Compound & Symmetry & System & Method & Remark & Result \\
\hline
amorphous solid TiSi$_2$ & - & rapidly cooled from the liquid state & DFT (PBEsol) & a learned potential made the glass & typical distance from Ti to the nearest Ti 2.95 Å; typical distance from Ti to the nearest Si 2.52 Å; typical distance from Si to the nearest Si 2.41 Å \\
tetragonal TiAl & P4/mmm & randomly distributed Ti vacancies, 5.9 defects per 100 lattice sites, i.e. 12% of the Ti sublattice & DFT (PBEsol) & a cell changed shape, which a film might not allow & typical distance from Ti to the nearest Ti 2.79 Å; typical distance from Ti to the nearest Al 2.77 Å; typical distance from Al to the nearest Al 2.78 Å \\
trigonal Ta$_2$N & P$\bar{3}$m1 & Ti randomly substituted for Ta, 3.0 defects per 100 lattice sites, i.e. 5% of the Ta sublattice & DFT (PBEsol) & - & typical distance from Ti to the nearest Ti 3.45 Å; typical distance from Ti to the nearest N 2.09 Å; typical distance from Ti to the nearest Ta 2.97 Å; typical distance from N to the nearest N 3.07 Å; typical distance from N to the nearest Ta 2.15 Å; typical distance from Ta to the nearest Ta 2.95 Å \\
orthorhombic TiSi & Pnma & Si randomly substituted for Ti, 12.0 defects per 100 lattice sites, i.e. 24% of the Ti sublattice & DFT (PBEsol) & the lattice partly rebuilt itself on relaxing & typical distance from Ti to the nearest Ti 3.13 Å; typical distance from Ti to the nearest Si 2.53 Å; typical distance from Si to the nearest Si 2.38 Å \\